First-principles data

Na$_5$NbO$_5$ [C2/c]
functional: r2SCAN meta-GGA
electron Frohlich coupling: 2.48
electron polaron binding: 160 meV
electron polaron mass: 0.93 m_e
hole Frohlich coupling: 9.69
mean longitudinal polar phonon: 62 meV

CaMg2N2 [P-3m1]
functional: r2SCAN meta-GGA
electron Frohlich coupling: 0.943
electron polaron binding: 63 meV
electron polaron mass: 0.30 m_e
hole Frohlich coupling: 2.07
hole polaron binding: 139 meV
mean longitudinal polar phonon: 66 meV